Calculated properties

1. ordered CrI$_{0.5}$Br$_{0.5}$Cl (space group No. 6): r2SCAN+rVV10 ΔH$_f$ -1.09 eV per atom
2. NbRh$_5$(0001) surface (space group No. 189): PBE surface formation energy 2.10 J/m2